Computed values

With r²SCAN, we obtain for ordered In0.5Al0.5Sb0.25As0.75 (P-4m2) (+1.5% uniaxial strain along [001], other dimensions held) a min. optical phonon freq. at Γ (imag. as negative) of 40.80 cm^-1.

Calculations on TiV3CN3 (Pm-3m) with HSE06 yield a min. optical phonon freq. at Γ (imag. as negative) of 189.6 cm^-1.

Calculations on CsRb3I8 (Cm) with PET-OMAD-S (machine-learned potential) yield a min. optical phonon freq. at Γ (imag. as negative) of 15.44 cm^-1.

With r²SCAN, we obtain for MoMgN2 (P63/mmc) (+1.6% uniaxial strain along [11-20]) a min. optical phonon freq. at Γ (imag. as negative) of 121.6 cm^-1, an isotropic average of the lattice thermal conductivity tensor at 300 K of 49.59 W/mK, a κ_lat ⊥ c at 300 K of 60.44 W/mK, a c-axis phonon thermal conductivity κph at T = 300 K of 27.90 W/mK and an isotopically pure lattice thermal conductivity κ_pure at 300 K, averaged over x, y and z of 59.60 W/mK.